Computed values

According to optB88-vdW on rev-vdW-DF2 geometries, an ordered monolayer of the alkyne C6H10 (R-C≡CH → RCC* + ½ H2, R = butyl) on bare TiN(100) (remark: not checked against measurements; a small difference, which magnifies errors) has an energy change per molecule added on taking the packing density from 3.20 to 3.74 per nm² (negative if energy is released) of -0.8 eV and an energy change per molecule added on taking the packing density from 3.74 to 4.48 per nm² (negative if energy is released) of -0.4 eV.
According to r2SCAN+rVV10 on rev-vdW-DF2 geometries, an ordered monolayer of the thiol C4H10S (R-SH → RS* + ½ H2, R = butyl) on bare Mo(110) surface (remark: not checked against measurements; a small difference, which magnifies errors) has an energy change per molecule added on taking the packing density from 3.58 to 4.09 per nm² (negative if energy is released) of -2.8 eV and an energy change per molecule added on taking the packing density from 4.09 to 4.77 per nm² (negative if energy is released) of -2.5 eV.
At the BEEF-vdW on rev-vdW-DF2 geometries level, an ordered monolayer of the thiol C11H25NS (R-SH → RS* + H*, R = 11-aminoundecyl, H* on a surface anion) on bare α-Al2O3(0001) (remark: not checked against measurements; a small difference, which magnifies errors) shows an energy change per molecule added on taking the packing density from 2.56 to 3.41 per nm² (negative if energy is released) of -2.0 eV and an energy change per molecule added on taking the packing density from 3.41 to 5.11 per nm² (negative if energy is released) of -1.5 eV.
At the r2SCAN+rVV10 on rev-vdW-DF2 geometries level, an ordered monolayer of the thiol C10H5F17S (R-SH → RS* + ½ H2, R = 1H,1H,2H,2H-perfluorodecyl) on bare Au(111) surface (remark: not checked against measurements; without the metal adatoms that real thiolates bind; without the herringbone reconstruction; a small difference, which magnifies errors) shows an energy change per molecule added on taking the packing density from 2.29 to 2.75 per nm² (negative if energy is released) of -1.4 eV and an energy change per molecule added on taking the packing density from 2.75 to 3.43 per nm² (negative if energy is released) of -1.1 eV.